Simulation summary

At the r²SCAN level, ScCu$_4$Ag [F$\bar{4}$3m] shows an average Bader charge of Sc of 1.61 e, an average Bader charge of Cu of -0.30 e and an average Bader charge of Ag of -0.41 e.

At the r²SCAN level, Ba$_2$MgZn$_4$Ga$_3$ [P$\bar{4}$m2] shows a magnetic moment of 0.05 μ_B/atom.

According to r2SCAN+rVV10, C$_{32}$H$_{28}$Cl$_2$CuN$_4$ [P$\bar{1}$] has a valence-band separation E$_{v1}$ − E$_{v2}$ within the VBM spin channel of 0.19 eV and an absolute VBM↑–VBM↓ separation of 0.20 eV.

According to r²SCAN, Tl$_2$UO$_2$(PO$_4$)$_2$ [P$\bar{1}$] has a V$_{zz}$(U) of 89.8 ×10²¹ V/m² and a U-site field-gradient asymmetry parameter of 0.49.

According to r2SCAN+U, La$_2$Co$_2$O$_7$ [I$\bar{4}$] has a density ρ of 6.00 g/cm³.

According to r²SCAN, Y$_5$AgZn$_2$ [I4/mcm] has a V$_{zz}$(Ag) of -3.08 ×10²¹ V/m², an Ag-site field-gradient asymmetry parameter of 0.00, a V$_{zz}$(Zn) of -4.60 ×10²¹ V/m², a Zn-site field-gradient asymmetry parameter of 0.66, a magnitude of e²qQ/h at the Zn site of 13.6 MHz and a frequency of the uppermost Zn NQR line of 3.80 MHz.

At the r²SCAN level, ScCoRuP$_2$ [I$\bar{4}$m2] shows an average Bader charge of Sc of 1.62 e, an average Bader charge of Co of 0.02 e, an average Bader charge of Ru of -0.38 e and an average Bader charge of P of -0.63 e.

According to r²SCAN, La$_2$AgZn [P4/mmm] has a bulk modulus of 49.9 GPa.

According to r²SCAN, YFe$_2$Al$_2$C [P4/mmm] has an elastic constant C$_{11}$ of 259 GPa, an elastic constant C$_{12}$ of 62.9 GPa, an elastic constant C$_{13}$ of 71.8 GPa, an elastic constant C$_{33}$ of 207 GPa, an elastic constant C$_{44}$ of 95.1 GPa and an elastic constant C$_{66}$ of 89.5 GPa.

At the r2SCAN+rVV10 level, Ba$_6$Sb$_3$O [Cmc2$_1$] shows a compression modulus of 25 GPa.

According to r²SCAN, Y$_3$As$_2$Se [P$\bar{3}$m1] has an elastic constant C$_{11}$ of 151 GPa, an elastic constant C$_{12}$ of 40.1 GPa, an elastic constant C$_{13}$ of 52.4 GPa, an elastic constant C$_{33}$ of 133 GPa, an elastic constant C$_{44}$ of 67.8 GPa and an elastic constant C$_{14}$ of 18.8 GPa.

According to HSE06, MgAuAs [F$\bar{4}$3m] has a calculated SOC-corrected band gap of 0.00 eV.

According to r²SCAN, La3Pt2Sn3 [Cmcm] has a Fermi-level density of states of 0.33 per eV per atom.

According to r2SCAN+U, double perovskite Ca$_2$CrSbO$_6$ has a shear modulus of 99.4 GPa, a Young's modulus E of 251 GPa, a Poisson ratio (ν) of 0.26, a density ρ of 5.06 g/cm³, a bulk modulus of 176 GPa and a universal anisotropy index A^U of 0.06.

At the r²SCAN level, Ni$_3$PdPt$_{12}$ [P4/mmm] shows a magnetic moment of 0.00 μ_B/atom.

According to HSE06, K$_2$PbBe$_2$F$_8$ [R$\bar{3}$m] has a calculated minimum direct band gap of 7.22 eV, a calculated SOC-corrected band gap of 6.45 eV and a calculated minimum direct band gap with spin-orbit coupling of 6.55 eV.

At the r2SCAN shifted to the HSE06 gap level, IrBiAs [P2$_1$/c] shows a calculated optical absorption onset relative to E$_g$ of 0.25 eV, a lowest photon energy with direct absorption coefficient α$_{dir}$ ≥ 10 μm⁻¹ of 0.98 eV, an absorption coefficient at 589 nm from direct transitions of 42 per μm and an ideal solar cell efficiency for a 0.5 μm thick absorber with direct absorption only of 7.9 %.

At the r²SCAN level, Ti$_4$Nb$_5$In$_2$ [C2/m] shows an absorption cross section per unit volume of a small sphere in water from 400 to 700 nm of 13 μm²/μm³ and an absorption cross section per unit volume of a small sphere in water from 700 to 1350 nm of 4.0 μm²/μm³.

According to r²SCAN, Ag$_2$TeO$_3$ [P2$_1$/c] has a density-of-states mass of conduction electrons of 1.2 m_0, a 300 K effective density of conduction-band states N$_C$ of 3.3e+19 cm^-3, an energy difference between the first and second conduction bands of 0.48 eV, an effective mass of holes of 3.0 m_0, a hole density-of-states effective mass of 2.6 m_0 and an effective density of states in the valence band at 300 K of 1.1e+20 cm^-3.

At the r²SCAN level, Na$_2$ScZrS$_4$ [P2/m] shows a formation energy of -1.87 eV/atom.

According to r²SCAN, CaMgIn [P63/mmc] has a formation energy of -0.40 eV/atom.

According to r²SCAN, YZr$_4$N$_6$ [Cmcm] has an elastic constant C$_{11}$ of 466 GPa, an elastic constant C$_{12}$ of 124 GPa, an elastic constant C$_{13}$ of 118 GPa, an elastic constant C$_{22}$ of 430 GPa, an elastic constant C$_{23}$ of 136 GPa and an elastic constant C$_{33}$ of 320 GPa.

At the r²SCAN level, SrCo$_2$In$_9$ [P6/mmm] shows an imaginary part of the interband dielectric function at 3 eV of 19 and an imaginary part of the interband dielectric function at 5 eV of 4.6.

At the r²SCAN level, Ca$_5$Pb$_3$ [P6$_3$/mcm] shows a formation energy of -0.68 eV/atom.